compound & symmetry & theory & volume [Å³/atom] \\
\hline
wurtzite MgSe & - & DFT (PBEsol) & 26.1 \\
cubic BaScN$_{3}$ (barium scandium nitride) & Pm$\bar{3}$m & r2SCAN meta-GGA & 15.7 \\